According to r2SCAN+rVV10, the band of the antisymmetric C-H stretch of CH3 bonded to C (4 modes per cell) at the reacting site after the step O-H* + Ru(EtCp)(dmpd) → O-Ru(dmpd)* + EtCpH (dmpd = 2,4-dimethylpentadienyl) on α-cristobalite SiO2(101) with 4.9 single silanols per nm² (1.6 nm² cell) (remark: such values missed their lab check in r2SCAN+rVV10; the product may have lower forms) has an intensity-weighted centroid of the harmonic frequencies of 3084 cm⁻¹, an anharmonic vibrational frequency in the Morse approximation of 2956 cm⁻¹ and a ν̃_harm with H replaced by ²H of 2281 cm⁻¹.
According to RPBE//r2SCAN+rVV10, a neutral Ga atom on Ge's site in clean Ge(001)-(2×1) under −3.0% biaxial strain (surface cell area 1.20 nm²) (remark: r2SCAN+rVV10 missed its lab check) has an energy of the atom in the outermost layer relative to the ninth layer of -0.40 eV, an E(layer 2) − E(layer 9) of -0.02 eV, a ΔE(9→3) between dimer rows, negative when favorable of -0.13 eV, a segregation energy from the ninth to the third atomic layer (under a dimer row), negative if favourable of -0.05 eV, a segregation energy from the ninth to the fourth atomic layer (between the dimer rows), negative if favourable of -0.06 eV and a segregation energy from the ninth to the fourth atomic layer (under a dimer row), negative if favourable of 0.02 eV.
At the r²SCAN level, polar orthorhombic (Pca21) Hf₀.₅Zr₀.₅O₂ with Ho on 6.25% of the cation sites and compensating vacancies on 1.56% of the O sites (unstressed, one Hf₁₅Zr₁₅Ho₂O₆₃ SQS, uniform polarization inversion, polar → tetragonal → reversed polar) (remark: not checked against measurements) shows a ferroelectric switching energy barrier of 47.7 meV per formula unit, an end-point energy difference of the switching path (final minus initial) at fixed dopant arrangement of 16.0 meV per formula unit and a Ps = ΔP/2 along the c axis of 47.3 μC cm⁻².
According to HSE, an added F atom (bonded to 1 Ga at 1.92 Å and 1 Al at 1.97 Å with an angle of 92°; 0.2 Å into the amorphous Al2O3 from the interface at the Ga face (0001) of GaN) at an N vacancy with added 2 F (charge +1; 1.1 Å into the GaN from the interface at the Ga face (0001) of GaN) in a stack of Al₂O₃/GaN(0001) (remark: one small model of the interface; the glass has partly ordered; includes a wider rearrangement of the stack) has a ground-state IAO charge of F of -0.47 e.